Relaxed structures from a DFT study of Fe on Zn's site at the Se core of the 30° Shockley partial in ZnSe (F-43m)

They can include metastable forms and reference structures, such as a clean host or a free molecule. Learned potentials proposed many of the starting structures, and made any amorphous part.

The defect in the dipole's cell (FeSe288Zn287, net moment 4 μB), relaxed in r2SCAN:
576
Lattice="21.4935 -19.6491 0.9503 20.2659 19.6491 -1.1305 0 0 16.0278" pbc="T T T"
Se 11.007 9.37 -0.54
Zn 27.238 10.263 -0.52
Se 27.236 12.689 -0.481
Se 15.686 6.107 -0.382
Zn 24.955 6.978 -0.411
Se 17.986 9.382 -0.379
Se 24.937 9.415 -0.429
Zn 13.329 10.175 -0.441
Zn 20.299 10.208 -0.376
Se 13.355 12.653 -0.437
Se 20.312 12.661 -0.353
Zn 15.685 13.457 -0.364
Zn 22.629 13.5 -0.384
Zn 22.722 3.688 -0.268
Se 22.664 6.133 -0.35
Zn 17.996 6.923 -0.347
Se 22.662 15.946 -0.314
Zn 18.074 16.757 -0.269
Se 25.249 -0.424 -0.069
Zn 20.612 0.408 -0.084
Zn 27.492 0.466 -0.093
Zn 13.67 0.379 -0.049
Se 16.167 -3.694 0.147
Zn 18.452 -2.866 0.084
Zn 25.428 -2.883 0.121
Se 27.865 -6.95 0.248
Se 30.204 -3.63 0.231
Se 13.922 -6.971 0.334
Zn 30.187 -6.137 0.323
Zn 11.546 -2.869 0.293
Zn 9.291 -6.149 0.545
Se 9.272 -3.736 0.622
Zn 32.555 -2.919 0.573
Se 37.229 -3.725 0.66
Zn 4.721 -2.853 0.754
Se 39.685 -0.43 0.807
Se 4.786 -0.404 0.873
Se 32.767 -0.42 0.852
Zn 37.41 0.413 0.856
Zn 9.416 0.284 1.049
Zn 2.526 0.43 0.961
Se 37.579 2.861 1.058
Zn 5.12 3.675 1.192
Zn 33.082 3.797 1.203
Se 33.066 6.211 1.272
Zn 30.743 0.67 1.41
Se 9.819 2.762 1.357
Zn 7.519 6.89 1.393
Se 30.753 3.035 1.453
Se 12.165 6.043 1.531
Zn 28.411 7.035 1.46
Se 28.408 9.456 1.471
Zn 26.086 13.515 1.537
Zn 12.174 3.533 1.585
Se 26.132 6.161 1.589
Zn 14.478 6.88 1.609
Se 14.492 9.359 1.57
Se 21.466 9.395 1.626
Zn 16.811 10.179 1.622
Zn 23.772 10.232 1.582
Se 16.838 12.646 1.639
Se 23.774 12.672 1.61
Se 16.952 2.848 1.72
Se 23.899 2.858 1.744
Zn 19.246 3.667 1.743
Zn 26.16 3.728 1.662
Se 19.184 6.121 1.662
Zn 21.486 6.947 1.652
Zn 19.161 13.474 1.656
Se 19.208 15.931 1.726
Zn 21.537 16.776 1.704
Se 21.79 -0.42 1.934
Se 28.71 -0.409 1.936
Zn 17.137 0.397 1.91
Zn 24.066 0.415 1.917
Se 14.87 -0.428 1.96
Se 24.247 -16.766 2.106
Zn 19.639 -15.946 2.133
Se 19.633 -3.683 2.097
Se 26.641 -3.676 2.146
Zn 14.973 -2.869 2.136
Zn 21.93 -2.871 2.084
Se 19.701 -13.495 2.207
Se 26.658 -13.504 2.222
Zn 22.027 -12.673 2.188
Se 22.042 -10.216 2.209
Zn 17.416 -9.39 2.249
Zn 24.365 -9.41 2.225
Se 17.387 -6.949 2.229
Se 24.356 -6.945 2.19
Zn 26.676 -6.153 2.235
Zn 19.691 -6.132 2.179
Zn 28.962 -2.898 2.191
Zn 15.124 -12.642 2.293
Se 29.019 -10.266 2.313
Se 15.106 -10.212 2.33
Se 31.353 -6.959 2.346
Zn 12.751 -6.136 2.337
Se 12.705 -3.719 2.29
Zn 31.338 -9.452 2.398
Zn 10.46 -9.384 2.484
Se 10.446 -6.964 2.533
Zn 33.689 -6.187 2.512
Se 33.733 -3.703 2.578
Zn 8.135 -2.821 2.633
Se 5.829 -3.707 2.739
Zn 36.087 -2.907 2.667
Se 36.232 -0.439 2.846
Zn 40.852 0.417 2.822
Zn 6.021 0.368 2.869
Zn 33.99 0.461 2.878
Se 8.232 -0.461 2.975
Se 1.37 -0.415 2.955
Zn 36.476 3.715 3.075
Se 6.263 2.842 3.194
Se 34.149 2.887 3.185
Zn 31.911 7.029 3.293
Zn 8.665 3.5 3.376
Se 8.672 6.031 3.401
Zn 29.554 3.83 3.472
Se 29.591 6.237 3.45
Zn 10.988 6.87 3.512
Se 11.004 9.364 3.464
Zn 27.239 10.265 3.487
Se 27.238 12.691 3.526
Se 13.434 2.799 3.629
Se 15.687 6.104 3.623
Zn 24.955 6.979 3.596
Se 17.987 9.382 3.628
Se 24.938 9.416 3.579
Zn 13.326 10.172 3.564
Zn 20.3 10.209 3.631
Se 13.354 12.651 3.57
Zn 15.684 13.457 3.643
Zn 22.632 13.501 3.623
Se 27.335 2.891 3.671
Zn 15.726 3.637 3.699
Zn 22.722 3.688 3.739
Se 22.664 6.134 3.658
Zn 17.997 6.922 3.658
Se 20.314 12.662 3.654
Se 22.667 15.948 3.695
Zn 18.074 16.757 3.738
Se 20.438 2.854 3.76
Se 11.443 -0.51 3.86
Se 18.323 -0.417 3.931
Se 25.251 -0.424 3.937
Zn 20.603 0.407 3.919
Zn 27.493 0.466 3.913
Zn 13.652 0.324 3.973
Se 20.766 -16.778 4.128
Zn 23.104 -15.949 4.112
Se 16.156 -3.686 4.149
Se 23.123 -3.683 4.1
Zn 18.444 -2.864 4.089
Zn 25.429 -2.883 4.128
Se 23.171 -13.489 4.188
Zn 18.567 -12.665 4.219
Zn 25.506 -12.685 4.219
Se 18.569 -10.218 4.246
Se 25.528 -10.216 4.234
Zn 20.884 -9.401 4.214
Se 20.864 -6.948 4.185
Zn 16.213 -6.125 4.232
Zn 23.176 -6.142 4.186
Se 30.204 -3.629 4.238
Se 16.247 -13.493 4.284
Zn 13.944 -9.389 4.341
Zn 27.86 -9.427 4.298
Se 13.916 -6.961 4.335
Se 27.864 -6.944 4.253
Zn 30.187 -6.135 4.33
Zn 11.564 -2.843 4.33
Se 11.627 -10.198 4.47
Zn 9.288 -6.127 4.557
Se 9.271 -3.719 4.619
Zn 32.555 -2.918 4.58
Se 37.229 -3.725 4.667
Zn 4.726 -2.85 4.763
Se 39.686 -0.43 4.815
Se 4.809 -0.401 4.883
Se 32.766 -0.419 4.859
Zn 37.411 0.413 4.864
Zn 2.543 0.427 4.967
Se 37.58 2.861 5.066
Zn 5.111 3.68 5.182
Zn 33.082 3.797 5.21
Se 33.066 6.211 5.279
Zn 30.743 0.671 5.419
Se 9.897 2.766 5.433
Zn 7.512 6.907 5.369
Se 30.753 3.035 5.46
Se 12.184 6.087 5.537
Zn 28.412 7.036 5.467
Se 28.408 9.457 5.478
Zn 26.094 13.522 5.542
Zn 12.205 3.604 5.584
Se 26.132 6.162 5.595
Zn 14.499 6.9 5.614
Se 14.499 9.373 5.577
Se 21.468 9.399 5.633
Zn 16.818 10.187 5.628
Zn 23.775 10.237 5.589
Se 16.841 12.652 5.646
Se 23.78 12.679 5.617
Se 16.952 2.851 5.726
Zn 19.247 3.67 5.75
Zn 26.16 3.728 5.669
Se 19.185 6.124 5.67
Zn 21.487 6.95 5.659
Zn 19.164 13.477 5.662
Se 19.21 15.934 5.733
Zn 21.539 16.779 5.71
Zn 10.272 0.278 5.77
Se 23.9 2.859 5.751
Se 21.789 -0.419 5.936
Se 28.709 -0.409 5.943
Zn 17.149 0.402 5.924
Zn 24.065 0.415 5.921
Se 14.885 -0.429 5.984
Se 24.244 -16.766 6.112
Zn 19.641 -15.946 6.141
Se 19.631 -3.683 6.099
Zn 21.929 -2.87 6.089
Se 19.702 -13.495 6.215
Se 26.656 -13.5 6.222
Zn 22.028 -12.673 6.196
Se 22.043 -10.216 6.217
Zn 24.366 -9.41 6.233
Se 17.386 -6.948 6.232
Se 24.357 -6.945 6.198
Zn 26.676 -6.154 6.244
Zn 19.69 -6.132 6.184
Se 26.641 -3.677 6.154
Zn 14.984 -2.868 6.156
Zn 28.962 -2.898 6.199
Zn 15.124 -12.641 6.298
Se 29.017 -10.255 6.311
Se 15.105 -10.211 6.333
Zn 17.416 -9.389 6.254
Se 12.717 -3.728 6.307
Zn 31.34 -9.452 6.403
Se 31.354 -6.958 6.353
Zn 12.754 -6.147 6.351
Zn 10.46 -9.385 6.49
Se 10.447 -6.964 6.537
Zn 33.689 -6.187 6.518
Se 33.733 -3.703 6.585
Se 5.845 -3.695 6.748
Zn 8.167 -2.852 6.656
Zn 36.088 -2.907 6.674
Zn 40.856 0.418 6.828
Se 8.217 -0.433 6.924
Se 36.231 -0.439 6.853
Zn 5.984 0.445 6.88
Zn 33.99 0.461 6.885
Se 1.375 -0.412 6.96
Zn 36.476 3.716 7.081
Se 6.273 2.887 7.191
Se 34.149 2.887 7.191
Zn 31.91 7.029 7.3
Zn 8.672 3.622 7.363
Se 8.665 6.105 7.395
Zn 29.554 3.83 7.48
Se 29.59 6.237 7.457
Zn 11 6.884 7.527
Se 11.008 9.375 7.474
Zn 27.241 10.268 7.494
Se 27.24 12.695 7.534
Se 13.446 2.831 7.634
Se 15.691 6.113 7.633
Zn 24.957 6.981 7.603
Se 17.989 9.386 7.635
Se 24.94 9.419 7.585
Zn 13.33 10.177 7.574
Zn 20.303 10.212 7.638
Se 13.356 12.655 7.577
Zn 22.634 13.503 7.63
Se 27.335 2.891 7.678
Zn 15.748 3.65 7.713
Zn 22.723 3.69 7.745
Se 22.666 6.135 7.664
Zn 18.001 6.927 7.667
Se 20.316 12.665 7.661
Zn 15.686 13.459 7.65
Se 22.67 15.95 7.7
Zn 18.075 16.758 7.745
Se 20.44 2.856 7.767
Se 11.456 -0.46 7.941
Se 18.338 -0.418 7.938
Se 25.249 -0.423 7.944
Zn 20.615 0.409 7.927
Zn 27.492 0.466 7.92
Zn 13.698 0.391 7.976
Se 20.768 -16.777 8.136
Zn 23.106 -15.949 8.121
Se 23.121 -3.682 8.106
Zn 18.453 -2.865 8.096
Zn 25.428 -2.882 8.135
Se 23.174 -13.489 8.196
Zn 18.566 -12.665 8.226
Zn 25.511 -12.688 8.227
Se 25.53 -10.219 8.241
Zn 20.884 -9.4 8.22
Se 20.863 -6.947 8.191
Zn 16.218 -6.131 8.239
Zn 23.174 -6.141 8.192
Se 16.167 -3.693 8.158
Se 30.204 -3.63 8.245
Se 16.246 -13.492 8.29
Se 18.568 -10.217 8.252
Zn 13.945 -9.396 8.348
Zn 27.863 -9.435 8.308
Se 13.923 -6.97 8.343
Se 27.865 -6.949 8.261
Zn 30.187 -6.136 8.337
Zn 11.548 -2.86 8.308
Se 11.627 -10.198 8.477
Zn 9.293 -6.138 8.562
Se 9.274 -3.722 8.641
Zn 32.555 -2.918 8.587
Se 37.23 -3.724 8.674
Zn 4.73 -2.847 8.768
Se 39.686 -0.429 8.82
Se 4.817 -0.398 8.883
Se 32.766 -0.419 8.866
Zn 37.411 0.413 8.87
Zn 2.549 0.428 8.972
Zn 9.403 0.289 9.079
Se 37.58 2.862 9.072
Zn 5.12 3.678 9.203
Zn 33.082 3.797 9.217
Se 33.066 6.21 9.285
Zn 30.742 0.671 9.426
Se 9.814 2.771 9.376
Zn 7.516 6.9 9.404
Se 30.753 3.035 9.467
Se 12.165 6.045 9.545
Zn 28.412 7.036 9.474
Se 28.409 9.458 9.485
Zn 12.171 3.535 9.598
Se 26.132 6.162 9.602
Zn 14.478 6.882 9.623
Se 14.493 9.36 9.584
Se 21.468 9.399 9.64
Zn 16.812 10.181 9.636
Zn 23.775 10.236 9.596
Se 23.778 12.677 9.624
Zn 26.091 13.521 9.551
Se 16.957 2.851 9.736
Zn 26.16 3.729 9.676
Se 19.187 6.124 9.677
Zn 21.489 6.95 9.666
Se 16.839 12.647 9.653
Zn 19.162 13.475 9.669
Se 19.21 15.933 9.739
Zn 21.539 16.777 9.716
Se 23.9 2.859 9.758
Zn 19.251 3.671 9.758
Se 21.79 -0.419 9.947
Se 28.709 -0.409 9.949
Zn 17.158 0.401 9.925
Zn 24.067 0.416 9.93
Se 14.895 -0.428 9.975
Se 24.25 -16.766 10.119
Zn 19.64 -15.946 10.147
Se 19.633 -3.683 10.109
Zn 21.93 -2.87 10.097
Se 19.702 -13.495 10.221
Se 26.658 -13.501 10.234
Zn 22.027 -12.673 10.202
Se 22.043 -10.215 10.223
Zn 24.365 -9.41 10.239
Se 17.387 -6.949 10.242
Se 24.356 -6.945 10.204
Zn 26.676 -6.152 10.249
Zn 19.691 -6.131 10.192
Se 26.641 -3.676 10.159
Zn 14.979 -2.87 10.152
Zn 28.962 -2.898 10.205
Zn 15.124 -12.642 10.306
Se 29.018 -10.259 10.326
Se 15.106 -10.213 10.342
Zn 17.417 -9.39 10.262
Zn 12.755 -6.14 10.349
Se 12.712 -3.723 10.299
Zn 31.339 -9.449 10.413
Se 31.353 -6.956 10.361
Zn 10.46 -9.383 10.497
Se 10.448 -6.962 10.547
Zn 33.689 -6.186 10.526
Se 33.733 -3.702 10.592
Zn 36.087 -2.907 10.68
Zn 8.147 -2.809 10.662
Se 5.839 -3.699 10.756
Zn 40.856 0.418 10.833
Se 36.231 -0.438 10.859
Zn 6.031 0.376 10.896
Zn 33.99 0.461 10.891
Se 1.375 -0.413 10.961
Se 8.252 -0.445 11.028
Zn 36.476 3.716 11.088
Se 6.259 2.849 11.206
Se 34.149 2.887 11.198
Zn 31.911 7.028 11.306
Zn 8.659 3.52 11.394
Se 8.668 6.045 11.411
Zn 29.554 3.83 11.486
Se 29.591 6.236 11.463
Zn 10.987 6.872 11.527
Se 11.004 9.366 11.478
Zn 27.24 10.266 11.501
Se 27.239 12.692 11.54
Se 13.433 2.802 11.642
Se 15.687 6.105 11.637
Zn 24.956 6.98 11.61
Se 17.987 9.382 11.642
Se 24.939 9.417 11.593
Zn 13.326 10.172 11.579
Zn 20.3 10.209 11.645
Se 13.354 12.651 11.584
Zn 22.631 13.501 11.637
Se 27.335 2.89 11.685
Zn 15.726 3.64 11.713
Se 22.665 6.134 11.672
Zn 17.997 6.923 11.672
Se 20.314 12.663 11.668
Zn 15.684 13.457 11.656
Se 22.665 15.948 11.708
Se 20.44 2.855 11.776
Zn 22.724 3.689 11.753
Zn 18.074 16.757 11.75
Se 11.49 -0.526 11.882
Se 18.331 -0.417 11.95
Zn 20.61 0.408 11.935
Zn 27.492 0.466 11.927
Se 25.25 -0.424 11.952
Zn 13.686 0.335 11.983
Se 20.767 -16.777 12.142
Zn 23.105 -15.949 12.125
Se 23.122 -3.683 12.114
Zn 18.448 -2.864 12.103
Zn 25.429 -2.884 12.142
Se 23.171 -13.489 12.202
Zn 18.567 -12.665 12.233
Zn 25.506 -12.685 12.233
Se 25.528 -10.216 12.248
Zn 20.884 -9.401 12.228
Se 20.864 -6.947 12.199
Zn 16.215 -6.127 12.246
Zn 23.176 -6.142 12.2
Se 16.16 -3.688 12.163
Se 16.247 -13.493 12.298
Se 18.569 -10.218 12.26
Zn 27.859 -9.426 12.313
Se 13.919 -6.965 12.347
Se 27.864 -6.943 12.267
Zn 30.187 -6.134 12.345
Se 30.204 -3.628 12.253
Zn 11.577 -2.861 12.346
Zn 13.945 -9.392 12.354
Se 11.628 -10.2 12.483
Zn 9.29 -6.129 12.572
Se 9.279 -3.72 12.64
Zn 32.555 -2.917 12.594
Se 37.229 -3.725 12.68
Zn 4.723 -2.85 12.776
Se 39.685 -0.43 12.825
Se 4.8 -0.401 12.895
Se 32.766 -0.419 12.873
Zn 37.41 0.413 12.876
Zn 2.536 0.428 12.978
Se 37.58 2.861 13.079
Zn 5.108 3.68 13.197
Zn 33.082 3.797 13.224
Se 33.066 6.211 13.292
Zn 30.743 0.671 13.433
Se 9.873 2.747 13.426
Zn 7.511 6.909 13.385
Se 30.753 3.035 13.474
Se 12.177 6.074 13.549
Zn 28.411 7.034 13.481
Se 28.408 9.455 13.492
Zn 12.184 3.582 13.598
Se 26.132 6.161 13.609
Zn 14.491 6.893 13.628
Se 14.496 9.368 13.591
Se 21.466 9.397 13.647
Zn 16.815 10.184 13.642
Zn 23.773 10.234 13.603
Se 23.777 12.676 13.631
Zn 26.091 13.516 13.556
Fe 10.185 0.244 13.733
Se 16.95 2.849 13.739
Zn 26.16 3.727 13.683
Se 19.184 6.123 13.684
Zn 21.486 6.948 13.673
Se 16.839 12.649 13.66
Zn 19.161 13.476 13.676
Se 19.207 15.933 13.746
Zn 21.534 16.778 13.723
Se 23.9 2.858 13.765
Zn 19.245 3.669 13.764
Zn 17.154 0.401 13.943
Zn 24.066 0.415 13.937
Se 14.892 -0.432 14.001
Se 21.79 -0.419 13.954
Se 28.709 -0.409 13.957
Se 24.241 -16.766 14.127
Se 19.632 -3.683 14.115
Zn 21.929 -2.871 14.104
Zn 19.641 -15.946 14.154
Se 19.702 -13.495 14.229
Se 26.655 -13.5 14.237
Zn 22.028 -12.674 14.21
Se 22.043 -10.216 14.231
Zn 24.366 -9.411 14.248
Se 17.386 -6.949 14.247
Se 24.356 -6.946 14.212
Zn 19.69 -6.132 14.199
Se 26.641 -3.677 14.168
Zn 14.987 -2.871 14.169
Zn 28.962 -2.898 14.213
Zn 15.124 -12.641 14.313
Se 29.016 -10.254 14.326
Se 15.104 -10.211 14.348
Zn 17.416 -9.39 14.268
Zn 26.676 -6.154 14.259
Se 12.725 -3.741 14.324
Zn 31.34 -9.452 14.418
Se 31.354 -6.959 14.367
Zn 12.758 -6.157 14.365
Zn 10.46 -9.39 14.503
Se 10.449 -6.97 14.55
Zn 33.689 -6.187 14.533
Se 33.733 -3.703 14.599
Zn 8.158 -2.864 14.675
Zn 36.088 -2.907 14.687
Se 5.837 -3.7 14.761
Zn 40.85 0.418 14.84
Se 36.232 -0.439 14.866
Zn 5.945 0.445 14.907
Zn 33.991 0.461 14.899
Se 1.366 -0.413 14.97
Se 8.168 -0.446 14.957
Zn 36.476 3.716 15.095
Se 6.268 2.883 15.206
Se 34.149 2.887 15.205
Zn 31.91 7.028 15.315
Zn 8.673 3.613 15.368
Se 8.663 6.097 15.408
Zn 29.554 3.83 15.494
Se 29.59 6.236 15.471
Zn 10.998 6.878 15.538
Se 13.435 2.821 15.645
Se 27.335 2.89 15.692
Zn 15.737 3.643 15.724
Se 20.438 2.855 15.781
Se 11.433 -0.486 15.898
Se 18.336 -0.42 15.959
Se 20.766 -16.777 16.15
Zn 23.104 -15.948 16.136
Se 23.121 -3.683 16.121
Se 23.173 -13.489 16.21
Zn 18.566 -12.665 16.24
Zn 25.511 -12.69 16.242
Zn 20.883 -9.4 16.234
Se 20.863 -6.947 16.206
Zn 23.174 -6.142 16.207
Se 16.246 -13.492 16.304
Se 18.568 -10.217 16.267
Se 25.53 -10.22 16.256
Zn 27.863 -9.437 16.325
Zn 16.217 -6.131 16.254
Zn 13.945 -9.397 16.364
Se 11.627 -10.2 16.492
